Calculated properties

| compound | space group | system | method | H-S bond distance at the defect site [Å] |
|---|---|---|---|---|
| 2H-WS2 | P63/mmc | interstitial H, 2H polytype, at the measured lattice, charge -1, Cs symmetry | GGA-PBEsol | 1.562 |